First-principles data

BaCaCdGa2GeO8 (Pc, #7) by r2SCAN -> total magnetic moment per atom 0.0 μB/atom
La2Ir3Ga (R-3m, #166) by r2SCAN -> total magnetic moment per atom 0.0 μB/atom
Mo4Be3B5 (P6_3/mmc, #194) by LDA -> total magnetic moment per atom 0.0 μB/atom
Li4Mg2GeSe2 (I-4m2, #119) by r²SCANh -> total magnetic moment per atom 0.0 μB/atom